First-principles data

| compound | symmetry | functional | surface energy [J m⁻²] |
|---|---|---|---|
| Ti$_3$ScN$_2$(10-13) | P6$_3$/mmc | r2SCAN meta-GGA | 2.10 |
| GaCu$_{17}$P$_9$(411) | I-4m2 | r2SCAN meta-GGA | 0.88 |
| Pt$_3$IrSi$_2$(122) | Pmn2$_1$ | r2SCAN meta-GGA | 1.99 |
| WSc$_6$N$_8$(210) | Fm-3m | DFT-LDA | 2.06 |